α-quartz germanium dioxide in P3121, complex of an yttrium atom occupying a germanium lattice site and a hydrogen interstitial defect (Y_Ge–H_i), q = 0 / DFT (r2SCAN) / average Bader charge of 2 Ge atoms 4.1 Å from the defect center 2.51 e / Bader charge on a single Ge atom at 4.2 Å from the defect centre 2.48 e / Bader charge on a single O atom at 4.2 Å from the defect centre -1.27 e
diamond-cubic germanium, indium–vacancy pair (In_Ge–V_Ge), defect charge -1, lattice constants taken from experiment / DFT (r2SCAN) (remark: the ground state's spin is unsure) / average Bader charge of 2 Ge atoms 2.8 Å from the defect center -0.09 e / average Bader charge of 4 Ge atoms 2.9 Å from the defect center -0.07 e / average Bader charge of 9 Ge atoms 4.2 Å from the defect center -0.02 e / average Bader charge of 6 Ge atoms 4.9 Å from the defect center 0.00 e